CuGa2AsSe2 (I-4m2) | r2SCAN meta-GGA | root mean square atomic displacement (Cu, ∥ c, 298 K): 0.127 Å | 298 K rms displacement ⟨u_⊥c²⟩^(1/2) of copper atoms: 0.124 Å | root mean square atomic displacement (Ga, ∥ c, 298 K): 0.097 Å | 298 K rms displacement ⟨u_⊥c²⟩^(1/2) of gallium atoms: 0.094 Å | root mean square atomic displacement (As, ∥ c, 298 K): 0.089 Å | 298 K rms displacement ⟨u_⊥c²⟩^(1/2) of arsenic atoms: 0.086 Å
BaFeF5 (P2_1/c) | r2SCAN+U | u_rms(Ba) along a at 298 K: 0.100 Å | rms vibrational amplitude of Ba in the b direction at 298 K: 0.103 Å | root mean square atomic displacement (Ba, ∥ c, 298 K): 0.093 Å | u_rms(Fe) along a at 298 K: 0.086 Å | rms vibrational amplitude of Fe in the b direction at 298 K: 0.098 Å | root mean square atomic displacement (Fe, ∥ c, 298 K): 0.083 Å
BaSn2S5 (Pccn) | r2SCAN+rVV10 | u_rms(Ba) along a at 298 K: 0.117 Å | rms vibrational amplitude of Ba in the b direction at 298 K: 0.115 Å | root mean square atomic displacement (Ba, ∥ c, 298 K): 0.116 Å | u_rms(Sn) along a at 298 K: 0.089 Å | rms vibrational amplitude of Sn in the b direction at 298 K: 0.099 Å | root mean square atomic displacement (Sn, ∥ c, 298 K): 0.119 Å
ZnBeTe2 (Pmn21) | r2SCAN+rVV10 | u_rms(Te) along a at 298 K: 0.098 Å | rms vibrational amplitude of Te in the b direction at 298 K: 0.096 Å | root mean square atomic displacement (Te, ∥ c, 298 K): 0.092 Å
Ba2RhNbO6 (P6_3/mmc) | r2SCAN meta-GGA | root mean square atomic displacement (Ba, ∥ c, 298 K): 0.088 Å | 298 K rms displacement ⟨u_⊥c²⟩^(1/2) of barium atoms: 0.079 Å | root mean square atomic displacement (Rh, ∥ c, 298 K): 0.051 Å | 298 K rms displacement ⟨u_⊥c²⟩^(1/2) of rhodium atoms: 0.054 Å | root mean square atomic displacement (Nb, ∥ c, 298 K): 0.054 Å | 298 K rms displacement ⟨u_⊥c²⟩^(1/2) of niobium atoms: 0.055 Å
Cu2AlSe2S (Cc) | r2SCAN meta-GGA | u_rms(Cu) along a at 298 K: 0.120 Å | rms vibrational amplitude of Cu in the b direction at 298 K: 0.117 Å | root mean square atomic displacement (Cu, ∥ c, 298 K): 0.117 Å | u_rms(Al) along a at 298 K: 0.099 Å | rms vibrational amplitude of Al in the b direction at 298 K: 0.100 Å | root mean square atomic displacement (Al, ∥ c, 298 K): 0.098 Å
YFeTeO6 (P-31c) | r2SCAN+U | root mean square atomic displacement (O, ∥ c, 298 K): 0.081 Å | 298 K rms displacement ⟨u_⊥c²⟩^(1/2) of oxygen atoms: 0.076 Å
KPrSiS4 (P2_1) | r2SCAN+rVV10 | u_rms(Si) along a at 298 K: 0.098 Å | rms vibrational amplitude of Si in the b direction at 298 K: 0.103 Å | root mean square atomic displacement (Si, ∥ c, 298 K): 0.107 Å | u_rms(S) along a at 298 K: 0.115 Å | rms vibrational amplitude of S in the b direction at 298 K: 0.127 Å | root mean square atomic displacement (S, ∥ c, 298 K): 0.114 Å
C8H4K2O4 (P2_1/c) | r2SCAN+rVV10 | u_rms(K) along a at 298 K: 0.150 Å | rms vibrational amplitude of K in the b direction at 298 K: 0.152 Å | root mean square atomic displacement (K, ∥ c, 298 K): 0.141 Å | u_rms(H) along a at 298 K: 0.174 Å | rms vibrational amplitude of H in the b direction at 298 K: 0.261 Å | root mean square atomic displacement (H, ∥ c, 298 K): 0.165 Å
CaLa2PdO6 (P2_1/c) | r2SCAN meta-GGA | u_rms(Ca) along a at 298 K: 0.073 Å | rms vibrational amplitude of Ca in the b direction at 298 K: 0.071 Å | root mean square atomic displacement (Ca, ∥ c, 298 K): 0.075 Å | u_rms(La) along a at 298 K: 0.079 Å | rms vibrational amplitude of La in the b direction at 298 K: 0.074 Å | root mean square atomic displacement (La, ∥ c, 298 K): 0.079 Å
trirutile MgTa2O6 | r2SCAN meta-GGA | root mean square atomic displacement (Mg, ∥ c, 298 K): 0.064 Å | 298 K rms displacement ⟨u_⊥c²⟩^(1/2) of magnesium atoms: 0.078 Å | root mean square atomic displacement (Ta, ∥ c, 298 K): 0.061 Å | 298 K rms displacement ⟨u_⊥c²⟩^(1/2) of tantalum atoms: 0.084 Å | root mean square atomic displacement (O, ∥ c, 298 K): 0.068 Å | 298 K rms displacement ⟨u_⊥c²⟩^(1/2) of oxygen atoms: 0.076 Å
MgAl2GeN4 (I-42m) | r2SCAN meta-GGA | root mean square atomic displacement (N, ∥ c, 298 K): 0.063 Å | 298 K rms displacement ⟨u_⊥c²⟩^(1/2) of nitrogen atoms: 0.061 Å
NiGaV3Se8 (R3m) | r2SCAN meta-GGA | root mean square atomic displacement (Se, ∥ c, 298 K): 0.090 Å | 298 K rms displacement ⟨u_⊥c²⟩^(1/2) of selenium atoms: 0.091 Å
AgCuHgSiSe4 (I-4) | r2SCAN meta-GGA | root mean square atomic displacement (Ag, ∥ c, 298 K): 0.194 Å | 298 K rms displacement ⟨u_⊥c²⟩^(1/2) of silver atoms: 0.171 Å | root mean square atomic displacement (Cu, ∥ c, 298 K): 0.152 Å | 298 K rms displacement ⟨u_⊥c²⟩^(1/2) of copper atoms: 0.151 Å | root mean square atomic displacement (Hg, ∥ c, 298 K): 0.185 Å | 298 K rms displacement ⟨u_⊥c²⟩^(1/2) of mercury atoms: 0.165 Å
Ta2Se (P4/nmm) | r2SCAN+rVV10 | root mean square atomic displacement (Ta, ∥ c, 298 K): 0.073 Å | 298 K rms displacement ⟨u_⊥c²⟩^(1/2) of tantalum atoms: 0.060 Å | root mean square atomic displacement (Se, ∥ c, 298 K): 0.085 Å | 298 K rms displacement ⟨u_⊥c²⟩^(1/2) of selenium atoms: 0.072 Å
Ba2CaB2S6 (C2/m) | r2SCAN meta-GGA | u_rms(Ba) along a at 298 K: 0.103 Å | rms vibrational amplitude of Ba in the b direction at 298 K: 0.126 Å | root mean square atomic displacement (Ba, ∥ c, 298 K): 0.129 Å | u_rms(Ca) along a at 298 K: 0.104 Å | rms vibrational amplitude of Ca in the b direction at 298 K: 0.114 Å | root mean square atomic displacement (Ca, ∥ c, 298 K): 0.117 Å
PdSnSe3 (C2/m) | r2SCAN+rVV10 | u_rms(Se) along a at 298 K: 0.158 Å | rms vibrational amplitude of Se in the b direction at 298 K: 0.101 Å | root mean square atomic displacement (Se, ∥ c, 298 K): 0.124 Å
pseudowollastonite-type BaGeO3 | r2SCAN meta-GGA | u_rms(O) along a at 298 K: 0.111 Å | rms vibrational amplitude of O in the b direction at 298 K: 0.111 Å | root mean square atomic displacement (O, ∥ c, 298 K): 0.104 Å
CdBeS2 (Pna2_1) | r2SCAN meta-GGA | u_rms(S) along a at 298 K: 0.092 Å | rms vibrational amplitude of S in the b direction at 298 K: 0.088 Å | root mean square atomic displacement (S, ∥ c, 298 K): 0.088 Å
Mg2PdF8 (C2/m) | r2SCAN meta-GGA | u_rms(F) along a at 298 K: 0.108 Å | rms vibrational amplitude of F in the b direction at 298 K: 0.108 Å | root mean square atomic displacement (F, ∥ c, 298 K): 0.106 Å
perovskite YMnO3 | r2SCAN+U | u_rms(Y) along a at 298 K: 0.064 Å | rms vibrational amplitude of Y in the b direction at 298 K: 0.070 Å | root mean square atomic displacement (Y, ∥ c, 298 K): 0.069 Å | u_rms(Mn) along a at 298 K: 0.069 Å | rms vibrational amplitude of Mn in the b direction at 298 K: 0.059 Å | root mean square atomic displacement (Mn, ∥ c, 298 K): 0.060 Å
Li3AuS2 (Ibam) | r2SCAN meta-GGA | u_rms(Li) along a at 298 K: 0.145 Å | rms vibrational amplitude of Li in the b direction at 298 K: 0.142 Å | root mean square atomic displacement (Li, ∥ c, 298 K): 0.134 Å | u_rms(Au) along a at 298 K: 0.113 Å | rms vibrational amplitude of Au in the b direction at 298 K: 0.112 Å | root mean square atomic displacement (Au, ∥ c, 298 K): 0.124 Å
CuCrF6 (R-3) | r2SCAN+U | root mean square atomic displacement (Cu, ∥ c, 298 K): 0.068 Å | 298 K rms displacement ⟨u_⊥c²⟩^(1/2) of copper atoms: 0.076 Å | root mean square atomic displacement (Cr, ∥ c, 298 K): 0.067 Å | 298 K rms displacement ⟨u_⊥c²⟩^(1/2) of chromium atoms: 0.075 Å | root mean square atomic displacement (F, ∥ c, 298 K): 0.100 Å | 298 K rms displacement ⟨u_⊥c²⟩^(1/2) of fluorine atoms: 0.097 Å
Cd2TeS (P-4m2) | r2SCAN+rVV10 | root mean square atomic displacement (Cd, ∥ c, 298 K): 0.149 Å | 298 K rms displacement ⟨u_⊥c²⟩^(1/2) of cadmium atoms: 0.147 Å | root mean square atomic displacement (Te, ∥ c, 298 K): 0.126 Å | 298 K rms displacement ⟨u_⊥c²⟩^(1/2) of tellurium atoms: 0.132 Å | root mean square atomic displacement (S, ∥ c, 298 K): 0.133 Å | 298 K rms displacement ⟨u_⊥c²⟩^(1/2) of sulfur atoms: 0.123 Å